Computed values

r²SCAN predicts that Li$_2$ReO$_3$ (space group R-3c) has a mean spins with what they induce (Re) of 2.43 μB.
r²SCAN predicts that Mo$_4$Mn (space group I4/m) has a mean spins with what they induce (Mn) of 2.81 μB.
r²SCAN predicts that Ba$_4$Co$_2$S$_4$I$_5$ (space group I4/m) has a mean spins with what they induce (Co) of 2.21 μB.
r²SCAN predicts that AuGaCr$_4$S$_8$ (space group F-43m) has a mean spins with what they induce (Cr) of 3 μB.
r²SCAN predicts that Ca$_2$AgTeO$_6$ (space group P1) has a mean spins with what they induce (Ag) of 1 μB.
r2SCAN+U predicts that Li4FeW2SbO12 (space group P1) has a mean spins with what they induce (Fe) of 5 μB.
r2SCAN+U+rVV10 predicts that Sn$_2$VCl$_6$ (space group P2$_1$/c) has a mean spins with what they induce (V) of 3 μB.
r²SCAN gives Ag2MnBr5 (space group Cm) a mean spins with what they induce (Mn) of 4.75 μB.
r²SCAN gives Zr$_2$Co$_3$Ga (space group P6$_3$/mmc) a mean spins with what they induce (Co) of 1.08 μB.
r²SCAN gives LiGaCr$_4$S$_8$ (space group F-43m) a mean spins with what they induce (Cr) of 3 μB.
r²SCAN predicts that CuMnInSe$_3$ (space group Cm) has a mean spins with what they induce (Mn) of 4.93 μB.
r²SCAN predicts that Y$_4$MnS$_7$ (space group Cm) has a mean spins with what they induce (Mn) of 5 μB.